Calculated properties

WHfN2(11-20) (space group P-6m2), 7.3 Å film
functional: LDA
mean nearest-neighbour distance: 2.091 angstrom
geometric slab thickness excluding atomic radii: 5.945 angstrom
minimum distance between any two atoms: 1.981 angstrom

NbTaLi2O6 (space group Amm2), Bi-for-Ta substitution, 1 in 4
functional: PBE
substitutional energy: 8.29 eV

SnMg2O4(100) (space group Pbam), 7.8 Å film
functional: revTPSS
calculated energy gap: 1.95 eV

Si3GeO8 (space group P3m1)
functional: LDA
remark: doubtful: the cell and its end members may not have kept one structure
excess enthalpy over a mechanical mixture of P63/mmc SiO2 and P63/mmc GeO2: 9.643 meV atom⁻¹

BiScSb2Se6, Mn-for-Sc substitution in a sheet, 1 in 4
functional: PBEsol
substitutional energy: 3.73 eV

In2AsSb(11-20) (space group P3m1), 8.9 Å film
functional: RPBE
VBM depth below vacuum: 4.81 eV

rhombohedral NbKO3 (space group R3m)
functional: PBEsol
calculated energy gap: 2.40 eV

Ga2AlP2As (space group P3m1), (11-20) surface, 7.9 Å film
functional: PBE
conduction band minimum below the vacuum level: 4.11 eV

GeSi2N4 (space group P21/m), neutral vacancy on the N sublattice (site 2 of 4), 28-atom cell
functional: HSE06
calculated width of the largest electronic gap close to EF: 2.320 eV
calculated energy separation between the highest filled and lowest empty states: 0.000 eV

ZrHfGe2O8 (space group C2), neutral vacancy on the Ge sublattice (site 2 of 2), 24-atom cell
functional: r2SCAN
mean radial displacement of the defect's first coordination shell (positive outward): 0.119 angstrom
greatest distance moved by any host atom: 0.128 angstrom

WHfTe8 (space group P422)
functional: PET-OMat-S (machine-learned potential)
lowest zone-center optical phonon frequency (negative if imaginary): 63.85 cm⁻¹

SrBaF2Cl2 (space group Imma)
functional: PBE
calculated energy gap: 5.68 eV

NiV3ScN5 (space group Amm2)
functional: MACE-MPA-0 (machine-learned potential)
average volume per atom: 14.9 Å3/atom

α-HgI2, atomically thin sheet, 2 layers
functional: LDA
VBM depth below vacuum: 5.85 eV

Si4CGe3 (space group Amm2), Bi-for-Si substitution (next to 2 C), 1 in 16
functional: PBE
substitutional energy: -0.46 eV

CdI2-type PtSe2, atomically thin sheet, 2 layers
functional: LDA (VWN)
remark: doubtful: it includes the strain energy of another functional's geometry
energy of cleavage: 0.44 J/m^2

GeTiSn2O8 (space group R3m)
functional: PBEsol
density ρ: 2.629 g/cc
mean nearest-neighbour distance: 1.786 angstrom
lattice parameter along the a axis: 5.997 angstrom
lattice parameter c: 29.56 angstrom
Ti–neighbour distance averaged over the 4 closest atoms: 1.790 angstrom
Sn–neighbour distance averaged over the 4 closest atoms: 1.920 angstrom

Al9Fe2Ba (space group P6/mmm), Au-for-Fe substitution, 25% Au
functional: PBEsol
DOS within ~0.4 eV of EF: 0.346 states/eV per atom

Ga3ScC3(11-20) (space group P-6m2), 3.4 Å film
functional: PBEsol
vacuum work function: 3.92 eV

h-BN-type MgO(10-10), 18.3 Å film
functional: PBEsol
calculated direct band gap: 3.050 eV
measured: bulk MgO (rock-salt, Fm-3m): band gap = 8.0 eV (approximate value)

SnInAu(10-11) (space group R-3m), 8.0 Å film
functional: PBEsol
DOS within ~0.2 eV of EF: 0.342 states/eV per atom

NbTiO4(100) (space group Cmmm), 13.2 Å film
functional: PBEsol
vacuum work function: 4.82 eV

Ga2S3(11-20) (space group R-3), 9.3 Å film
functional: PBE
remark: doubtful: the cells may differ in a second way, such as a distortion that only some of them made, so their differences needn't come from the stated change
VBM depth below vacuum: 6.31 eV

MoWO6 (space group Pm), atomically thin sheet, 2 layers
functional: LDA
remark: doubtful
conduction band minimum below the vacuum level: 7.33 eV